DFT results

Q: What does DFT (PBEsol) give for vacancy-compensated Na-doped Pca2₁ HfO2, Na on 6.25% of cation sites and vacancies on 4.69% of O sites (stress-free, one quasi-random Hf30Na2O61 cell, uniform polarization reversal with oxygen crossing the cation planes, through Pbcm) (remark: the same calculation in r2SCAN+rVV10 missed its lab check; real films switch at far lower fields)?
A: The intrinsic coercive field from the maximum slope of the switching path, forward is 22.7 MV/cm and the intrinsic Ec from the steepest slope of the path (backward) is 19.4 MV/cm.

Q: What does DFT-LDA give for wurtzite-type GaN with lithium substituted on 2.08% and silicon on 4.17% of the cation sites (stress-free, one quasi-random Ga45Si2LiN48 cell, uniform polarization reversal through the layered hexagonal structure) (remark: the same calculation in r2SCAN+rVV10 missed its lab check; real films switch at far lower fields)?
A: The intrinsic coercive field from the maximum slope of the switching path, forward is 40.8 MV/cm and the intrinsic Ec from the steepest slope of the path (backward) is 41.1 MV/cm.

Q: What does r2SCAN meta-GGA give for polar orthorhombic (Pca21) ZrO2 with Ca on 6.25% of the cation sites and Mo on 6.25% of the cation sites (stress-free, one quasi-random Zr28Ca2Mo2O64 cell, uniform polarization reversal with the polar and spacer layers swapping roles) (remark: the same calculation in r2SCAN+rVV10 missed its lab check; real films switch at far lower fields)?
A: The intrinsic coercive field from the maximum slope of the switching path, forward is 6.6 MV/cm and the intrinsic Ec from the steepest slope of the path (backward) is 6.3 MV/cm.

Task: estimate the r2SCAN+rVV10 result for Hf0.5Zr0.5O2 in the polar orthorhombic Pca2_1 phase ((011) film at -2% biaxial strain, one quasi-random Hf16Zr16O64 cell, uniform polarization reversal through the tetragonal structure) (remark: this method missed its lab check; real films switch at far lower fields).
Answer: intrinsic coercive field from the maximum slope of the switching path, forward 13.7 MV/cm and intrinsic Ec from the steepest slope of the path (backward) 14.5 MV/cm

Q: What does r2SCAN+rVV10 give for polar orthorhombic (Pca21) HfO2 with Y on 12.5% of the cation sites and compensating vacancies on 3.12% of the O sites, with the dopants clustered on neighbouring sites (stress-free, Hf28Y4O62 cell, uniform polarization reversal with the polar and spacer layers swapping roles) (remark: this method missed its lab check; real films switch at far lower fields)?
A: The intrinsic coercive field from the maximum slope of the switching path, forward is 10.9 MV/cm and the intrinsic Ec from the steepest slope of the path (backward) is 4.1 MV/cm.

Q: What does r2SCAN meta-GGA give for polar orthorhombic (Pca21) HfO2 with Y on 6.25% of the cation sites and compensating vacancies on 1.56% of the O sites ((111) film at -3% biaxial strain, one quasi-random Hf30Y2O63 cell, uniform polarization reversal with oxygen crossing the cation planes, through Pbcm) (remark: the same calculation in r2SCAN+rVV10 missed its lab check; real films switch at far lower fields)?
A: The intrinsic coercive field from the maximum slope of the switching path, forward is 16.3 MV/cm and the intrinsic Ec from the steepest slope of the path (backward) is 16.5 MV/cm.

Task: estimate the DFT-LDA result for polar o-Hf0.75Zr0.25O2 with 6.25% of the cations replaced by Si (stress-free, one quasi-random Hf23Zr7Si2O64 cell, uniform polarization reversal with oxygen crossing the cation planes, through Pbcm) (remark: the same calculation in r2SCAN+rVV10 missed its lab check; real films switch at far lower fields).
Answer: intrinsic coercive field from the maximum slope of the switching path, forward 21.2 MV/cm and intrinsic Ec from the steepest slope of the path (backward) 21.4 MV/cm

Q: What does DFT (PBEsol) give for Ca-doped wurtzite ZnO with Ca on 25% of cation sites ((0001) film at +2% biaxial strain, one quasi-random Zn36Ca12O48 cell, uniform polarization reversal through the layered hexagonal structure) (remark: the same calculation in r2SCAN+rVV10 missed its lab check; real films switch at far lower fields)?
A: The intrinsic coercive field from the maximum slope of the switching path, forward is 14.4 MV/cm and the intrinsic Ec from the steepest slope of the path (backward) is 13.9 MV/cm.

Q: What does r2SCAN meta-GGA give for wurtzite ZnO with Li on 4.17% of the cation sites and Al on 4.17% of the cation sites (stress-free, one quasi-random Zn44Li2Al2O48 cell, uniform polarization reversal through the layered hexagonal structure) (remark: the same calculation in r2SCAN+rVV10 missed its lab check; real films switch at far lower fields)?
A: The intrinsic coercive field from the maximum slope of the switching path, forward is 18.8 MV/cm and the intrinsic Ec from the steepest slope of the path (backward) is 18.6 MV/cm.

Task: estimate the DFT (PBEsol) result for wurtzite GaN with Ca on 16.7% of the cation sites and Zr on 16.7% of the cation sites ((0001) film at -2% biaxial strain, one quasi-random Ga32Ca8Zr8N48 cell, uniform polarization reversal through the layered hexagonal structure) (remark: the same calculation in r2SCAN+rVV10 missed its lab check; real films switch at far lower fields).
Answer: intrinsic coercive field from the maximum slope of the switching path, forward 29.4 MV/cm and intrinsic Ec from the steepest slope of the path (backward) 33.8 MV/cm

Task: estimate the DFT-LDA result for Sc- and Mo-codoped o-ZrO2 (Pca2₁), Sc at 12.5% and Mo at 6.25% of the cation sublattice (stress-free, one quasi-random Zr26Sc4Mo2O64 cell, uniform polarization reversal with oxygen crossing the cation planes, through Pbcm) (remark: the same calculation in r2SCAN+rVV10 missed its lab check; real films switch at far lower fields).
Answer: intrinsic coercive field from the maximum slope of the switching path, forward 15.4 MV/cm and intrinsic Ec from the steepest slope of the path (backward) 15.2 MV/cm

Task: estimate the DFT-LDA result for wurtzite-type AlN with indium substituted on 12.5% and gadolinium on 12.5% of the cation sites (stress-free, one quasi-random Al36In6Gd6N48 cell, uniform polarization reversal through the layered hexagonal structure) (remark: the same calculation in r2SCAN+rVV10 missed its lab check; real films switch at far lower fields).
Answer: intrinsic coercive field from the maximum slope of the switching path, forward 27.3 MV/cm and intrinsic Ec from the steepest slope of the path (backward) 27.1 MV/cm